Calculated properties

With HSE06, we obtain for MnTi₂O₆ (Pbcn) a calculated lowest direct bandgap of 3.10 eV.
Calculations on Li4Mg24Zn8Hf3O40 (P1) with r2SCAN yield a rigidity modulus of 93 GPa and an E of 232 GPa.